{"compound": "unpassivated TiN(100) surface", "system": "reaction SiH2Cl2 → SiH2Cl* + Cl* (dissociative adsorption), in-plane supercell area 1.16 nm²", "method": "r2SCAN+rVV10", "remark": "its electronic state is in doubt", "net charge of the reacting Ti atom from Bader analysis of the transition state [e]": 1.86, "net charge of the reacting N atom from Bader analysis of the transition state [e]": -2.17, "net charge of the reacting Si atom from Bader analysis of the transition state [e]": 2.91, "net charge of the reacting Cl atom from Bader analysis of the transition state [e]": -0.75}
{"compound": "isolated Zr atom adsorbed on the basal plane of single-layer 1T-HfS₂", "method": "PBEsol", "remark": "the same calculation in r2SCAN+rVV10 missed its lab check on barriers", "lowest-barrier direction's hop activation energy [eV]": 1.076}
{"compound": "TaN", "space_group": "Fm-3m", "system": "free-standing 1.32 nm thick (100) film, 6 atomic layers", "method": "r²SCAN", "density of states at the Fermi level [states/(eV atom)]": 0.331}
{"compound": "a single Zr adatom on Al(110)", "method": "r2SCAN+rVV10", "adatom–Al bond length (shortest) at the lowest-barrier diffusion transition state [Å]": 2.71, "height h at the TS of the most favorable hop, above the top atom of the clean surface [Å]": 1.07, "Bader charge at the transition state for the most favourable hop [e]": 0.66, "adatom local spin magnetic moment, magnitude, by Hirshfeld analysis at the saddle of the minimum-barrier hop [Bohr magnetons]": 0.00}
{"compound": "amorphous In-Ga oxide (In:Ga = 2:1)", "system": "O atom (bonded to 3 In and 1 Ga at 1.89 to 2.65 Å), defect-free, quenched sample 8", "method": "LAK on r2SCAN geometries", "remark": "such values missed their lab check; a learned potential made the glass", "C_Q (e²qQ/h) of ¹⁷O [MHz]": 4.47}
{"compound": "Pca2₁ ZrO₂ with Al on 3.12% and V on 3.12% of the cation sites", "system": "unstressed, one Zr₃₀AlVO₆₄ SQS, uniform polarization inversion, SA-type oxygen displacement across the cation planes, Pbcm structure on the path", "method": "HSE06 on r2SCAN+rVV10 geometries", "calculated VBM–CBM gap (at the transition state) [eV]": 3.1}
{"compound": "zircon (ZrSiO₄)", "system": "defect pair of a nitrogen dopant on an oxygen site and a missing oxygen atom (N_{O}–V_{O}), charge +2, spin 1/2, about Cs symmetry, nucleus: Zr with 6 O at 2.01 to 2.22 Å and 1 N at 2.28 Å, 2.28 Å from the atom with the most spin", "method": "PBEsol on HSE06 geometries", "⁹¹Zr nuclear quadrupole coupling constant (NQCC) [MHz]": -58.6, "atomic spin population (Voronoi partitioning) [electrons]": -0.014}
{"compound": "pristine β-Si₃N₄(0001)", "system": "F atom (in F2S; bonded to S; F-S 1.54 Å) of reacted SF6 (split into F2S (on N) and 4 × F (on Si)), θ = 0.67 nm⁻²", "method": "HSE06 ΔSCF on r2SCAN+rVV10 geometries", "remark": "not checked against measurements; the surface is metastable, as it has a lower form; other products may be lower", "F 1s XPS chemical shift referenced to the F atom bonded to S in the free SF₆ molecule [eV]": -1.28}
{"compound": "hydroxylated m-HfO₂(-111) (2.3 terminal OH and 2.3 μ-OH per nm²)", "system": "band of the O-H stretch of hydrogen-bonded OH bonded to two Hf (one mode per cell) at the reacting site before the step O-H* + AlMe3 → O-AlMe2* + CH4, 1.3 nm² per periodic cell", "method": "r2SCAN+rVV10", "mean length of the bonds involved in the stretch [Å]": 0.997, "Cartesian spring constant between the bonded atoms along the internuclear axis [eV/Å²]": 34.0, "hydrogen-bonding distance r(H···O) [Å]": 1.73}
{"compound": "alpha-aluminum(III) oxide", "system": "iridium dopant on an aluminum site (Ir_{Al}), charge -2, spin 1, about C3 symmetry, nucleus: O with 4 Al at 1.84 to 2.00 Å, 4.87 Å from the atom with the most spin, mean of 3 alike", "method": "r2SCAN on HSE06 geometries", "remark": "this charge is never the stable one; in a test radical the isotropic part was over 25% off the all-electron value", "¹⁷O A_iso [MHz]": -1.96, "A_dip(¹⁷O) (A∥ = A_iso + 2A_dip) [MHz]": -0.36}
{"compound": "AlN (0001) growth surface, 2×2, with N adatoms and H surface coverage", "system": "neutral B atom on Al's site, in-plane supercell area 1.00 nm²", "method": "rev-vdW-DF2//r2SCAN+rVV10", "remark": "r2SCAN+rVV10 missed its lab check", "E_seg (atomic layer 5 → covered site in layer 1, negative = favorable) [eV]": -0.89}
{"compound": "wurtzite gallium mononitride", "space_group": "#186", "system": "defect pair of an arsenic dopant on a nitrogen site and a fluorine dopant on a nitrogen site (As_{N}–F_{N}), charge +1, spin 1/2, about C1 symmetry, nucleus: Ga with 2 N at 1.92 Å and 1 As at 2.28 Å, with the most spin", "method": "HSE06", "remark": "this charge is never the stable one", "⁶⁹Ga quadrupole coupling constant [MHz]": 36.2, "η": 0.57, "atomic spin population (Voronoi partitioning) [electrons]": 0.325, "integrated s spin density inside the atomic PAW sphere [electrons]": 0.069, "N_p↑ − N_p↓ in the atom's PAW sphere [electrons]": 0.138, "d-projected spin magnetization within the atom's PAW sphere [electrons]": 0.007}
{"compound": "cuprite (red copper oxide)", "system": "defect pair of a chlorine dopant on an oxygen site and a missing copper atom (Cl_{O}–V_{Cu}), most stable geometry for each charge state", "method": "HSE06", "remark": "not checked against measurements", "Ω_rel at q = 0 [Å3]": 4.5, "biaxial strain coefficient of the formation energy, (001) plane, tensile strain positive, charge state q = 0 [meV/%]": -10, "dE_f/dε for uniaxial stress ∥ [110] (ε > 0 in tension, q = 0, min. over orientations) [meV/%]": -7, "maximum ∂E_form/∂ε over orientations, uniaxial tension along [110] with lateral relaxation, charge state 0 [meV/%]": 0}
{"compound": "4H-carborundum", "system": "palladium dopant on a silicon site (Pd_{Si}), 4H, hex. Si site, net charge +2, excl. free-carrier scattering, orientation avg.", "method": "r2SCAN + T-matrix and Boltzmann transport", "remark": "this method missed its lab check on dopants that give free carriers; the defect's scattering is probably a little low", "number density of defects degrading the 300 K lattice thermal conductivity by 10% [per cm³]": 1.3e+18, "number density of defects degrading the 300 K lattice thermal conductivity by 50% [per cm³]": 4.7e+19}
{"compound": "bare Ru(0001)", "system": "band of the antisymmetric deformation of CH3 bonded to N (mixed with the umbrella of CH3 bonded to N; the higher in wavenumber of 2 such; 2 modes per cell) at the reacting site before the step NMe2* → MeN=CH2* + H* (earlier: NMe2 is adsorbed alone), 1.0 nm² cell", "method": "r2SCAN+rVV10", "remark": "such values missed their lab check in r2SCAN+rVV10", "intensity-weighted ⟨ν̃_harm⟩ [cm-1]": 1489, "harmonic wavenumber ν̃ of the deuterated analogue (D instead of H) [cm-1]": 1123}
{"compound": "protonolysis reaction MoOCl₃(g) + HCOOH(g) → MoO(HCOO)Cl₂(g) + HCl(g)", "method": "PW6B95-D3(BJ)//ωB97X-D3(BJ)", "remark": "the same calculation in ωB97M-V missed its lab check on activation energies", "298 K activation enthalpy for the doublet channel measured from the separated-reactant asymptote [kJ mol⁻¹]": -5.0}